First-principles data

Task: estimate the rev-vdW-DF2//r2SCAN+rVV10 result for butanal adsorbed on amorphous SiO2 with 2.1 OSiMe3 and 2.1 OH per nm² (coverage 0.69 per nm², reacted: C5H11O (with CH3 from the surface, on Si)) (remark: not checked against measurements; one small patch, and a learned potential made the glass; the surface is metastable, as it has a lower form; other products may be lower).
Answer: adsorption energy of the reacted state relative to the gas-phase molecule (negative if exothermic) -1.75 eV